Ga5PSb4 (Imm2) was studied in HSE12, where its theoretical band-gap energy equals 0.98 eV.
Within HISS, Gd2S3-type Sc2O3 (#62) is found to have a theoretical band-gap energy of 4.86 eV. Experimentally, Sc2O3 (Ia-3) has a band gap of 6.0 eV (approximate).
A Sn substitutional on Nb (site 2 of 5) in TiNb5Al2C4 (#156) (sublattice concentration 1/20) was studied in SOGGA, where its average DOS within approximately ±0.4 eV of the Fermi level equals 0.351 states/eV per atom.
a (0001)-oriented Co surface (#191) (slab thickness = 10.4 Å) was studied in DFT-HSE06, where its theoretical band-gap energy equals 0.00 eV. When bulk Co (phase not stated) is measured, the band gap is 0 eV (a metal, no gap).
Within HSEsol, a two-dimensional structure of ordered WSe0.5Te1.5 (#8) (2 layers thick) is found to have a theoretical band-gap energy of 1.30 eV.
a (11-20)-oriented SrLaPt2P2 surface (#164) (slab thickness = 8.3 Å) was studied in DFT-HSE06, where its average DOS within approximately ±0.2 eV of the Fermi level equals 0.393 states/eV per atom.
Within DFT-HSE06, Sc5ZrRh4 (#123) is found to have a theoretical band-gap energy of 0.00 eV.
Within DFT-HSE06, MgTbNi (#63) is found to have a net spin moment of 2.13 μB/atom.